Computed values

## orthorhombic Bi3O4S8Sb5 (space group Imm2)
EV93 results
remark: doubtful: the gap is so narrow that the bands may be inverted
electron band mass: 0.22 m0

## monoclinic CGe4 (space group C2/m), (110) facet, film thickness 7.2 Å
BEEF-vdW results
work function φ: 4.44 eV

## cubic Sr-In compound SrIn5 (space group F-43m), Cd_In (6-fold site), sublattice concentration 1/20
MS0 results
remark: doubtful: it includes the strain energy of another functional's geometry
substitutional energy: 0.02 eV

## orthorhombic BGa3P4 (space group Amm2)
PET-MAD-S 1.6 (machine-learned potential) results
speed of sound (longitudinal, polycrystalline): 6.386 km/s
transverse elastic wave velocity in the polycrystal: 3.597 km/s
Debye characteristic temperature from elastic data: 447.6 K

## monoclinic Al5In2P4Sb3 (space group Cm), Sn_In (next to 4 P), x_Sn = 10%
mBEEF results
total spin moment m_s of the cell: 1 Bohr magnetons
highest spin magnetic moment among all atomic sites: 0.180 Bohr magnetons

## monoclinic CuFHO (space group P21/c), Ag_Cu, sublattice concentration 1/8
PBEsol results
total spin moment m_s of the cell: 0.000 Bohr magnetons
highest spin magnetic moment among all atomic sites: 0.593 Bohr magnetons

## tetragonal Ca2Pd3Al4Ge (calcium palladium aluminum germanide) (space group P-4m2)
PBEsol results
D(E) averaged from about 0.4 eV below to about 0.4 eV above E_F: 0.453 states/eV per atom

## tetragonal Sr-Mg-In-Ga compound Sr2Mg4InGa3 (space group P-4m2), Mg_Ga^{0} (5-fold site), simulation box of 30 atoms
r²SCAN results
D(E) averaged from about 0.4 eV below to about 0.4 eV above E_F: 0.491 states/eV per atom

## tetragonal YTaGe (yttrium tantalum germanide) (space group P4/nmm), Sb_Ge, sublattice concentration 1/8
r2SCAN+SOC results
substitutional energy: 0.10 eV

## cubic Ir-Pt compound Ir7Pt (space group Fm-3m), Va_Ir^{0} (next to 10 Ir and 2 Pt), simulation box of 32 atoms
LDA results
D(E) averaged from about 0.4 eV below to about 0.4 eV above E_F: 1.057 states/eV per atom

## rhombohedral As4In7P3 (space group R3m), Va_In^{0} (site 4 of 7), 42-site supercell, all Δμ = 0 relative to the elemental phases
MACE-MPA-0 (machine-learned potential) results
formation enthalpy: 2.54 eV

## ZrNbSn2S8 (space group Pm), Bi substituting for Sn (site 2 of 2), 1 in 8
HSE06+D3(BJ) results
D(E) averaged from about 0.4 eV below to about 0.4 eV above E_F: 0.152 states/eV per atom

## trigonal YAuSi (yttrium gold silicide) (space group P31m), Li_Au, sublattice concentration 1/9
mBEEF results
D(E) averaged from about 0.4 eV below to about 0.4 eV above E_F: 0.180 states/eV per atom

## monoclinic Pt3S2Se3Te (space group Cm), S_Se^{0} (site 3 of 3), simulation box of 27 atoms
r2SCAN+D3(BJ) results
D(E) averaged from about 0.4 eV below to about 0.4 eV above E_F: 0.180 states/eV per atom

## monoclinic In3S2Se2 (space group C2/m), (010) facet, film thickness 7.7 Å
r2SCAN+D3(BJ)-ATM results
E_vac − E_CBM: 3.84 eV

## monoclinic Ti-Ni-Cu compound TiNiCu2 (space group P21/m), (010) facet, film thickness 3.8 Å
LDA results
remark: doubtful: it includes the strain energy of another functional's geometry
surface energy σ: 2.17 J/m^2